Relaxed structures from a DFT study of these cases:
- the reaction Hf(dmae)2* + Hdmae(g) → Hf(dmae)3* + H* (on O) (dmae = 2-dimethylaminoethoxide) at a top Hf atom (originally bonded to 6 O) on bare monoclinic HfO2(-111)
- a top Hf atom (originally bonded to 6 O) carrying 2 dmae (the surface has 2 H on its O atoms; dmae = 2-dimethylaminoethoxide) on bare monoclinic HfO2(-111)
- a top Hf atom (originally bonded to 6 O) carrying 3 dmae (the surface has 3 H on its O atoms; dmae = 2-dimethylaminoethoxide) on bare monoclinic HfO2(-111)

They can include metastable forms and reference structures, such as a clean host or a free molecule. Learned potentials proposed many of the starting structures, and made any amorphous part.

A slab (C12H33Hf36N3O75), relaxed in r2SCAN+rVV10 with the first 36 atoms held:
159
Lattice="11.8704 0 0 -4.9449 11.0328 0 0 0 27.5" pbc="T T F"
O 7.925 3.174 6
O 2.319 6.852 6
O -3.286 10.529 6
O 10.59 0.415 6.448
O 4.985 4.093 6.448
O -0.62 7.771 6.448
O 4.385 0.5 6.553
O -1.22 4.177 6.553
O 5.045 7.855 6.553
O 8.164 0.628 6.949
Hf 9.442 2.306 6.904
O 2.559 4.306 6.949
Hf 3.837 5.984 6.904
O -3.046 7.983 6.949
Hf -1.768 9.662 6.904
O 1.771 1.988 7.136
O 8.036 5.665 7.136
O 2.431 9.343 7.136
Hf 3.791 2.556 7.16
Hf -1.815 6.234 7.16
Hf 4.451 9.911 7.16
Hf 6.25 0.095 7.445
Hf 0.579 0.316 7.425
Hf 0.645 3.773 7.445
Hf 6.844 3.994 7.425
Hf 6.91 7.45 7.445
Hf 1.239 7.671 7.425
O 5.826 2.099 7.943
O 0.221 5.776 7.943
O 6.486 9.454 7.943
O -0.571 2.208 8.154
O 5.695 5.886 8.154
O 0.089 9.564 8.154
O 8.513 3.061 8.492
O 2.908 6.738 8.492
O -2.697 10.416 8.492
O 3.742 2.94 9.12
O -1.862 6.586 9.119
O 4.391 10.272 9.145
O 6.652 0.188 9.505
O 1.028 3.865 9.505
O 7.307 7.523 9.492
O 0.231 0.292 9.73
O 6.496 3.94 9.731
O 0.894 7.647 9.718
Hf -0.113 5.717 10.047
Hf 6.125 9.39 10.025
O 4.204 0.428 10.097
Hf 5.479 2.031 10.051
O 4.878 7.788 10.148
O -1.383 4.097 10.211
Hf -0.304 2.272 10.312
Hf 5.992 5.916 10.268
Hf 0.392 9.615 10.278
Hf -2.664 10.912 10.439
Hf 8.54 3.498 10.494
Hf 2.923 7.25 10.471
O 9.65 1.666 10.583
O 4.075 5.362 10.611
O -1.544 9.044 10.629
Hf 2.781 3.806 10.733
Hf -2.821 7.437 10.726
Hf 8.363 0.09 10.815
O 1.743 1.877 11.032
O 8.06 5.486 11.055
O 2.443 9.224 11.081
O -3.983 9.299 11.23
O 7.221 1.922 11.299
O 1.639 5.633 11.252
O 4.371 2.75 11.631
O -1.163 6.503 11.613
O 5.199 10.227 11.674
O 6.134 6.559 12.247
O 0.521 10.334 12.228
O -0.269 2.678 12.429
O 3.335 7.283 12.519
O -2.386 10.973 12.521
O 8.945 3.536 12.638
O -3.174 7.411 12.829
O 2.433 3.777 12.877
O 8.127 0.133 12.951
O 6.312 3.91 12.959
O 0.764 7.625 13.007
Hf 1.499 1.756 13.153
Hf 7.742 5.357 13.209
Hf -3.588 9.396 13.243
Hf 7.541 2.157 13.418
Hf 2.049 5.837 13.362
Hf 2.068 9.13 13.402
Hf 4.437 3.315 13.611
Hf -1.118 7.067 13.596
O 0.278 0.173 13.659
Hf 5.023 7.211 13.713
Hf 5.204 10.559 13.674
Hf -0.51 10.92 13.772
O 0.157 5.295 13.923
O 6.427 8.811 13.853
O 5.711 1.626 13.999
Hf -1.157 3.742 14.015
O 4.049 5.352 14.108
O -2.296 5.478 14.107
O -1.707 9.092 14.108
O 3.263 1.626 14.186
O 3.997 9.047 14.245
O 9.496 1.572 14.557
O 6.61 6.269 14.849
O 0.934 9.98 14.782
O 0.713 2.721 14.889
O 2.211 7.259 14.933
O 7.654 3.716 14.958
H 6.483 5.469 15.376
H 8.464 3.786 15.489
H 1.755 4.377 15.542
H 2.858 7.288 15.641
H 8.308 0.531 15.911
C 9.116 1.283 15.919
C 1.389 3.408 15.919
O -1.547 3.83 16.004
H -4.1 10.917 16.02
H 7.372 9.182 16.181
N 5.731 10.466 16.212
H 2.565 1.642 16.302
N 3.915 3.247 16.285
H 8.801 6.188 16.287
H 4.844 1.357 16.41
H 8.727 2.175 16.404
N -1.147 7.029 16.388
H 11.141 1.463 16.464
H -2.515 8.628 16.475
H -0.807 9.1 16.459
C 7.135 10.19 16.525
C 2.567 2.689 16.591
H 3.317 5.249 16.576
H 0.554 5.812 16.63
H 5.202 8.468 16.562
C 10.314 0.784 16.678
H 5.919 2.731 16.665
H 0.646 3.65 16.682
H 0.837 7.547 16.742
H 3.857 9.609 16.701
H 5.043 4.951 16.78
C -1.525 8.377 16.844
C 4.919 2.341 16.867
C -2.18 6.094 16.913
C 4.915 9.462 16.91
C 4.049 4.543 16.962
C 0.152 6.746 17.008
C -1.804 4.623 17.112
H -4.554 10.242 17.608
H 2.437 2.739 17.685
H 9.21 4.203 17.672
H 10.126 0.785 17.763
H -0.955 4.573 17.812
H -2.448 6.435 17.929
H -1.535 8.412 17.945
H 4.773 2.246 17.954
H 3.911 4.43 18.048
H 5.092 9.52 17.993
H 0.055 6.691 18.105
